Formula	System	Method	Remark	Calculated band gap (counting any defect levels) [eV]
O-deficient monoclinic HfO2 (P21/c) with 6.25% of O sites vacant and uncompensated	unstrained Hf32O60 supercell	DFT (LDA)	not checked against measurements	0.70
vacancy-compensated Gd-doped HfO2 (monoclinic, P21/c) with 6.25% Gd on cation sites and 1.56% vacancies on O sites	0% biaxial strain relative to the polar phase's (001) plane, lowest-energy orientation for this phase, one Hf30Gd2O63 SQS cell	DFT (LDA)	not checked against measurements; 4f levels left out	3.80